Calculations on tetragonal Cs₄SnSiP₄ (P4̄2m) with DFT (r2SCAN) yield an optical dielectric constant calculated with r2SCAN of 5.33. With DFT (r2SCAN), we obtain for cubic LiPt₂Ga (Fm3̄m) a theoretical density of 14.35 g/cm3, an energy relative to the most stable decomposition products of 33 meV per atom, an atomisation energy per atom of 4.70 eV/atom and a DOS(EF) of 0.51 per eV per atom. With at 0 K, PBEsol, we obtain for monoclinic KAcZr₂O₆ (Cm) a largest component of the clamped Pockels tensor of 8.59 pm/V, a max. n³r^S of 91.1 pm/V and a maximum clamped n³r/ε (ε along the applied field) of 2.84 pm/V. Calculations on tetragonal YZrSi (P4/nmm) with DFT (r2SCAN) yield a magnetization M of 0.00 μ_B/atom. With r2SCAN+rVV10, we obtain for trigonal Al₂O₃ (aluminum oxide) (P3̄m1) a formation energy of -3.13 eV/atom. In the lab, Al2O3 (phase not stated) shows a formation enthalpy of -400 kcal/mol (approximate value). Calculations on orthorhombic Cu₂CdGeO₄ (C222) (element: Cu) with DFT (r2SCAN) yield a minimum frequency of the Γ-point optical and cell-doubling zone-boundary phonons (r2SCAN) of 22 cm-1. With DFT (r2SCAN), we obtain for RaCO3 (R3m) a maximum thickness-extensional electromechanical coupling k_t² of 11.8 %, a largest d33 over all crystal orientations of 25.0 pC/N, a largest e33 over all crystal orientations of 0.51 C/m2, a piezoelectric voltage coefficient g33 along the direction of its maximum of 364.4 mV m/N, a hydrostatic piezoelectric charge coefficient of 15.9 pC/N and a largest shear component of the piezoelectric tensor dij of 23.7 pC/N. With DFT (r2SCAN), we obtain for triclinic Hf₃HF₁₁ (P1) a theoretical density of 6.91 g/cm3, an energy relative to the most stable decomposition products of 32 meV per atom and an atomisation energy per atom of 5.80 eV/atom.